Simulation summary

- RuCoNi2Si8 [Cmmm, No. 65]: SCAN density of states within about 0.4 eV of the Fermi level 0.243 states/eV per atom
- ordered Sn0.25Si1.25Ge0.5C [P3m1, No. 156], biaxially strained by +1.5% in the (10-10) plane, cell otherwise fixed: rev-vdW-DF2 density of states within about 0.4 eV of the Fermi level 0.172 states/eV per atom
- In3Cu5O4 [Cm, No. 8]: PBEsol (remark: doubtful) density of states within about 0.4 eV of the Fermi level 0.211 states/eV per atom
- Ru5Rh [Pmm2], +2% biaxial strain in the (001) plane: PBE density of states within about 0.4 eV of the Fermi level 0.982 states/eV per atom, energy relative to the unstrained cell 21.16 meV/atom, mean in-plane stress, positive in tension 11.67 GPa
- CoNi4Si10 [I4/mmm], +1% biaxial strain in the (001) plane: PBEsol density of states within about 0.4 eV of the Fermi level 0.247 states/eV per atom, energy relative to the unstrained cell 1.138 meV/atom, mean in-plane stress, positive in tension 1.749 GPa
- FeCo2PtAl8 [P4/mmm], at 4 GPa: PBE density of states within about 0.4 eV of the Fermi level 0.576 states/eV per atom
- WRu3O8 [P2/m], +4.5% biaxial strain in the (001) plane: PBEsol (remark: doubtful: the average over energy may be far from the value at the Fermi level itself, and can even change the other way) density of states within about 0.4 eV of the Fermi level 0.634 states/eV per atom
- NbWTi2O8 [P2/m], +1% biaxial strain in the (010) plane: PBE density of states within about 0.4 eV of the Fermi level 0.503 states/eV per atom, energy relative to the unstrained cell 2.177 meV/atom, mean in-plane stress, positive in tension 3.619 GPa
- In6PAs3Sb2 [P3m1, No. 156], (0001) biaxial strain, ε = +2.4%: PBEsol density of states within about 0.4 eV of the Fermi level 0.518 states/eV per atom
- Mn3InC [Pm-3m], spins alternating (111) planes: r2SCAN density of states within about 0.4 eV of the Fermi level 0.810 states/eV per atom, largest spin moment on one atom 2.771 μB
- Sn6C5 [C2/m, No. 12], [010], [001] shear strain component = +6.75%: LDA density of states within about 0.4 eV of the Fermi level 0.296 states/eV per atom
- WMoSi4 [Cmme]: rVV10 density of states within about 0.4 eV of the Fermi level 0.123 states/eV per atom
- NbW4MoC6 [P-6m2, No. 187], (0001) biaxial strain, ε = -1%: PBEsol density of states within about 0.4 eV of the Fermi level 0.259 states/eV per atom, energy relative to the unstrained cell 5.779 meV/atom, mean in-plane stress, positive in tension -8.779 GPa
- TiRe3S4Te4 [R3m, No. 160]: r2SCAN density of states within about 0.4 eV of the Fermi level 0.440 states/eV per atom
- Mn3PdCu2Al6 [P2/m, No. 10], pressure: 4.5 GPa: PBE density of states within about 0.4 eV of the Fermi level 0.437 states/eV per atom, spin polarisation near the Fermi level -22.42 %, largest spin moment on one atom 2.052 μB
- Hf3WO8 [P1, No. 1]: PBE density of states within about 0.4 eV of the Fermi level 0.406 states/eV per atom